Compound  Space group  Theory  E$_{form}$ [eV per atom]
chalcopyrite zinc tin nitride  -  DFT-HSE06  0.03
YLu5Ru4In2  I4/mmm  r2SCAN+SOC  -0.56